First-principles data

We ran r2SCAN+SOC on Cu substituting for Ag in ScPt2Ag (I4/mmm) (1 in 8) and found that its electronic density of states near the Fermi level (within about 0.4 eV) is 0.329 states/eV per atom.

We ran DFT-HSE06 on a neutral missing indium atom in InGa$_{3}$AsSb$_{3}$ (Pmm2) (pure-element reservoirs, 32-atom supercell) and found that its formation energy E$_{f}$ is 2.73 eV.

We ran DFT-PBEsol on a neutral platinum antisite on the copper site (next to 9 Cu and 4 Pt) in PtAgCu$_{3}$ (I4mm) (pure-element reservoirs, 25-atom supercell) and found that its formation energy E$_{f}$ is 0.02 eV.

When the (010) surface of SrSbO2Cl (P21/m) (8.3 Å film) is calculated with DFT (LDA), the calculated band-gap energy is 3.11 eV.

When V3Mo2Ru (P4/mmm) is calculated with DFT-PBEsol, the lowest ω$_{opt}$(Γ) (< 0 if imaginary) is 100.0 cm⁻¹.

When the (100) surface of V5Si (Cmmm) (6.1 Å film) is calculated with r2SCAN+D3(BJ), the electronic density of states near the Fermi level (within about 0.2 eV) is 1.116 states/eV per atom.

When a neutral tellurium antisite on the yttrium site (next to 3 Ge and 3 Te) in Y$_{8}$GaGe$_{3}$Te$_{4}$ (R-3m) (calculated in a cell of 32 atoms) is calculated with DFT-HSE06, the electronic density of states near the Fermi level (within about 0.4 eV) is 0.292 states/eV per atom.

When La$_{4}$NiPt$_{5}$Mn$_{2}$Si$_{8}$ (Fmm2) is calculated with DFT-r2SCAN, the ΔE$_{f}$ is -1.04 eV atom⁻¹.

When the (11-20) surface of Fe2CoNi4 (R3m) (6.2 Å film) is calculated with DFT-PBEsol, the work function is 4.49 eV.

We ran r2SCAN+SOC on the (10-10) surface of Ta2AgAl3 (P63/mmc) (13.4 Å film) and found that its electronic density of states near the Fermi level (within about 0.2 eV) is 0.328 states/eV per atom.

We ran DFT-HSE06 on BaCu$_{2}$Al (R-3m) and found that its calculated band-gap energy is 0.00 eV.

We ran DFT (LDA) on a nanosheet of Hf$_{2}$ZrSe$_{4}$Te$_{2}$ (Cm) (2-layer-thick film) and found that its electronic density of states near the Fermi level (within about 0.2 eV) is 0.146 states/eV per atom.

When a neutral yttrium antisite on the platinum site (5-fold site) in Y$_{2}$Pt$_{3}$CuGe$_{4}$ (P-4m2) (pure-element reservoirs, 30-atom supercell) is calculated with BEEF-vdW (remark: doubtful: it includes the strain energy of another functional's geometry), the formation energy E$_{f}$ is 2.79 eV.

We ran r2SCAN+rVV10 on a neutral Al-on-Ni antisite (6-fold site) in Ni2CuAl5 (R3m) (32-atom cell, from the pure elements) and found that its formation energy E$_{f}$ is 1.15 eV.

When a lead dopant on a silver site in Ag$_{2}$SiTe$_{3}$ (Cm) (1 out of 12) is calculated with DFT-r2SCAN, the substitution energy E$_{sub}$ is 0.51 eV.

We ran DFT-HSE06 on a zirconium dopant on a calcium site (site 2 of 2) in two-layer pseudowollastonite (CaSiO$_{3}$) (1 out of 6) and found that its calculated largest energy gap near the Fermi level is 5.302 eV, its calculated electronic gap between occupied and empty levels is 0.982 eV and its total spin magnetic moment of the cell is 2 μB.

We ran DFT-r2SCAN on Bi substituting for Ni in L12 Ni3Fe (Pm-3m) (1 in 24) (remark: doubtful) and found that its total spin magnetic moment of the cell is 40.03 μB.

When a (0001) surface slab of Pt$_{3}$Zn$_{2}$ (thickness ≈ 11 Å, indexed as {111} in the underlying cubic cell, Rh substituted for the outermost Pt) is calculated with DFT-PBEsol, the work function is 5.29 eV.

When a (11-20)-oriented surface of ScInN$_{2}$ (P3m1) (7.1 Å slab) is calculated with HISS, the EA is 2.82 eV.

We ran DFT-r2SCAN on a neutral missing oxygen atom (site 3 of 4) in Al$_{2}$V$_{2}$O$_{7}$ (C2/c) (pure-element reservoirs, 44-atom supercell) (remark: doubtful: it includes the strain energy of another functional's geometry) and found that its formation energy E$_{f}$ is 5.12 eV.

We ran TM on a neutral missing tantalum atom in Hf$_{2}$TaGe$_{2}$ (P4/mbm) (pure-element reservoirs, 30-atom supercell) (remark: doubtful: it includes the strain energy of another functional's geometry) and found that its formation energy E$_{f}$ is 2.98 eV.

When CoRuP2 (P21/m) is calculated with DFT-HSE06 (remark: doubtful: it includes the strain energy of another functional's geometry), the ΔE$_{f}$ is -0.58 eV atom⁻¹.

We ran DFT-HSE06 on neutral interstitial nitrogen in BaSr$_{4}$Ca$_{4}$ (I4/mmm) (calculated in a cell of 27 atoms) and found that its electronic density of states near the Fermi level (within about 0.4 eV) is 0.896 states/eV per atom.

When a manganese dopant on a niobium site in NbGe$_{2}$ (P3$_{2}$12) (1 out of 9) is calculated with DFT-PBEsol, the substitution energy E$_{sub}$ is 1.81 eV.

When a titanium dopant on a zirconium site (site 1 of 2) in Zr$_{3}$Ta$_{4}$C$_{7}$ (C2/m) (1 out of 9) is calculated with DFT-r2SCAN, the substitution energy E$_{sub}$ is 0.29 eV.

When CsRbKCdF$_{5}$ (Imm2) is calculated with SevenNet-l3i5 (machine-learned potential), the ΔE$_{f}$ is -2.61 eV atom⁻¹.

We ran DFT-PBEsol on a (010)-oriented surface of Y$_{5}$HfN$_{6}$ (C2/m) (15.2 Å slab) and found that its electronic density of states near the Fermi level (within about 0.2 eV) is 0.219 states/eV per atom.

When an indium dopant on a lead site in PbB$_{4}$O$_{7}$ (Pmn2$_{1}$) (1 out of 4) is calculated with DFT-HSE06, the substitution energy E$_{sub}$ is 1.23 eV.

We ran DFT (LDA) on Cu$_{3}$AgSb$_{4}$S$_{8}$ (Pm) and found that its average electron effective mass is 0.36 m_e.

When a neutral missing magnesium atom in MgY$_{3}$C (Pm-3m) (pure-element reservoirs, 40-atom supercell) is calculated with DFT (LDA), the formation energy E$_{f}$ is 1.56 eV.

When ScHf$_{2}$Al$_{3}$ (Imma) is calculated with PET-OMAD-S (machine-learned potential), the ΔE$_{f}$ is -0.39 eV atom⁻¹.

We ran DFT-HSE06 on Sr$_{2}$AlBiO$_{6}$ (P2$_{1}$/c) and found that its cell length a is 5.617 Å, its lattice constant b is 5.594 Å and its cell length c is 9.691 Å.